Calculated properties

Calculations on Mn_5 cluster on TiN(111) with F at 100% of the next-layer N sites (lowest form found, unreacted with the surface) with r2SCAN+rVV10 (remark: this method missed its lab check; a larger cell may hold a lower, longer shape; rests on an intact structure that is metastable against reacting with the surface; the program warned about an electronic state; an idealized termination) yield an energy to detach one atom as an isolated adatom of 1.84 eV.

With DFT-PBEsol, we obtain for a 4-atom Bi cluster on bare ZrN(100) (lowest form found, unreacted with the surface) (remark: the same calculation in r2SCAN+rVV10 missed its lab check; the program warned about an electronic state) an energy to detach one atom as an isolated adatom of 0.17 eV.

Calculations on Sn_4/C54-TiSi2(001) (bare) (lowest form found, unreacted with the surface) with r2SCAN+rVV10 (remark: this method missed its lab check; rests on an intact structure that is metastable against reacting with the surface; the thin slab distorts; the surface is metastable, as it has a lower form) yield an energy to detach one atom as an isolated adatom of -0.09 eV.

With r2SCAN+rVV10, we obtain for a 3-atom Mn cluster on hydroxylated monoclinic HfO2(-111), with 2.3 terminal OH and 2.3 bridging OH per nm² (lowest form found, unreacted with the surface) (remark: this method missed its lab check; may include a change of the surface itself) an energy to detach one atom as an isolated adatom of 0.39 eV.

Calculations on Nb_3/GaN(10-10) (clean surface) (lowest form found, unreacted with the surface) with rev-vdW-DF2 (remark: the same calculation in r2SCAN+rVV10 missed its lab check; the intact adatom is only metastable; rests on an intact structure that is metastable against reacting with the surface; the flat form isn't level) yield an energy to detach one atom as an isolated adatom of 0.75 eV.

With DFT-PBEsol, we obtain for Ru_5 supported on α-cristobalite SiO2(101) at a surface NH2 coverage of 4.9 nm⁻² (lowest form found, unreacted with the surface) (remark: the same calculation in r2SCAN+rVV10 missed its lab check; may include a change of the surface itself; an atom lies within the surface; includes a change of depth between the clusters; rests on an intact structure that is metastable against reacting with the surface; the surface is metastable, as it has a lower form) an energy to detach one atom as an isolated adatom of 3.65 eV.

With rev-vdW-DF2, we obtain for Zn_4/InP(110) (clean surface) (lowest form found, unreacted with the surface) (remark: the same calculation in r2SCAN+rVV10 missed its lab check; may include a change of the surface itself; the intact adatom is only metastable; the flat form isn't level) an energy to detach one atom as an isolated adatom of -0.18 eV.

Calculations on Zn_4/GaAs(110) (clean surface) (lowest form found, unreacted with the surface) with r2SCAN+rVV10 (remark: this method missed its lab check; may include a change of the surface itself; the flat form isn't level) yield an energy to detach one atom as an isolated adatom of -0.06 eV.